Calculated properties

When Mg2PtSn (space group F-43m) is calculated with r²SCAN, the formation energy per atom is -0.38 eV/atom.
We ran r²SCAN on WCaSr2O6 (space group I4/m) and found that its formation energy per atom is -3.04 eV/atom.
We ran r²SCAN+U on AlCu23Lu24O72 (space group P-1) and found that its formation energy per atom is -2.31 eV/atom.
As measured, NbC (Fm-3m) has a formation enthalpy of -138.9 kJ/mol (298 K). We ran r²SCAN+rVV10 on rock-salt NbC and found that its formation energy per atom is -0.67 eV/atom.
When Zn8Mg7SrSi16As32 (space group I-4) is calculated with r²SCANh, the formation energy per atom is -0.35 eV/atom.
We ran r²SCAN+rVV10 on BiGaTe2 (space group R3m) and found that its formation energy per atom is -0.15 eV/atom.
We ran HSE06 on MgAg2SiO4 (space group I-4) and found that its formation energy per atom is -1.84 eV/atom.
When VMn2SbO6 (space group P2_1/c) is calculated with r²SCAN+U, the formation energy per atom is -2.04 eV/atom.